Computed values

Crystal & Symmetry & Case & Method & Remark & Result \\
\hline
ScGaS3 & Pnma & - & r²SCAN & - & shear modulus G 21 GPa; tensile modulus 53 GPa \\
SbTe & Pm & - & r²SCAN+rVV10 & - & net spin moment 0.00 μ_B/atom \\
tetragonal Ba$_2$SrGe$_2$O$_7$ & I4/mmm & - & r²SCAN & - & shear modulus G 68 GPa; tensile modulus 172 GPa \\
triclinic Gd$_{16}$Ga$_8$O$_{35}$ (gadolinium gallium oxide) & P1 & - & r²SCAN & - & calculated bandgap 2.65 eV \\
trigonal Ta$_2$VC$_3$ (tantalum vanadium carbide) & P$\bar{3}$m1 & hydrogen at an interstitial site (H$_{i}$) & r²SCAN & - & H–host binding energy for a single guest atom -1.28 eV; partial atomic volume of a single added H atom 2.6 Å3; change in total cell magnetisation on addition of one hydrogen atom 0.15 μB \\
orthorhombic Ge$_8$AsTe & Cmc2$_1$ & - & HSE & - & calculated lowest direct bandgap 0.87 eV \\
monoclinic germanium arsenide & - & - & HSEsol & - & average volume per atom 23.2 Å^3/atom \\
orthorhombic Sb$_2$TeSe$_2$ & Pnma & - & the study of doping limits (r²SCAN+rVV10, against HSE06's band edges) & - & p-type pinning energy relative to the VBM -0.04 eV \\
orthorhombic NaLiY$_{14}$Si$_{16}$ (sodium lithium yttrium silicide) & Pmm2 & - & r²SCAN & - & bulk elastic modulus 77 GPa \\
orthorhombic PbCd$_4$Al$_{12}$S$_{21}$ (lead cadmium aluminum sulfide) & Fmm2 & - & r²SCAN & - & mass density 3.14 g/cc; energy relative to the most stable decomposition products 24 meV per atom; E$_{coh}$ 4.06 eV/atom \\
Ca2Cl6Ru (001) & C2/m & - & r²SCAN+rVV10 & - & surface energy 0.10 J m-2 \\
alpha-cesium molybdate & Pnma & hydrogen at an interstitial site (H$_{i}$) & r²SCAN, against HSE06's band edges & - & depth of the donor charge transition level from the CBM 1.64 eV; acceptor level above the VBM 4.54 eV; ionization energy of the deepest defect level, measured from the nearer band edge 1.64 eV; defect formation energy of the +1 hydrogen interstitial at the valence band edge with respect to gaseous H$_2$ -2.47 eV \\
cubic Ga$_3$AlSb$_4$ (gallium aluminum antimonide) & P$\bar{4}$3m & hydrogen at an interstitial site (H$_{i}$) & the study of a defect (r²SCAN+rVV10, against HSE06's band edges) & - & ΔH$_f$ of the defect at E$_F$ = E$_{VBM}$ + E$_g$/2 in its most favorable growth limit 1.90 eV \\
rhombohedral KScO$_2$ (potassium scandium oxide) & R$\bar{3}$m & - & r²SCAN & - & ΔH$_f$ -3.02 eV/atom \\
orthorhombic Ti$_2$O$_3$F$_2$ & Cmmm & - & r²SCAN+U+rVV10 & - & shear modulus G 70 GPa; tensile modulus 186 GPa \\
rhombohedral Th$_2$GeTe & R$\bar{3}$m & - & r²SCAN & - & shear modulus G 38 GPa; tensile modulus 98 GPa \\
CdCl2 & P-3m1 & (10-13) surface & r²SCAN+rVV10 & - & surface energy 0.26 J m-2 \\
triclinic Li$_2$(NH$_3$)$_2$AsH & P1 & - & vdW-DF3-opt2 & - & average volume per atom 10.4 Å^3/atom \\
AgCu2PS4 & Pmn21 & - & r²SCAN & - & ΔH$_f$ -0.34 eV/atom \\
hexagonal ZrTaC$_2$ (zirconium tantalum carbide) & P6$_3$/mmc & - & r²SCAN & - & average volume per atom 12.0 Å^3/atom \\
trigonal Mn$_3$Ru$_6$Sn$_2$Sb (manganese ruthenium tin antimonide) & P$\bar{3}$m1 & - & r²SCAN & - & mass density 10.46 g/cc; energy relative to the most stable decomposition products -11 meV per atom; E$_{coh}$ 4.95 eV/atom; density of states at the Fermi level 0.46 per eV per atom \\
half-Heusler TiPtSn & - & - & r²SCAN & - & shear modulus G 63 GPa; tensile modulus 166 GPa \\
monoclinic Rb$_2$GdScO$_4$ (rubidium gadolinium scandium oxide) & Pc & - & r²SCAN & the magnetic order is undecided & largest atomic magnetic moment 6.80 μB; spontaneous magnetization 0.48 T; energy advantage of parallel spin alignment over the best alternative arrangement 0.0 meV per magnetic atom \\
monoclinic CaYFeNbO$_6$ & P2$_1$ & - & r²SCAN & - & mass density 5.22 g/cc; energy relative to the most stable decomposition products 42 meV per atom; E$_{coh}$ 6.42 eV/atom \\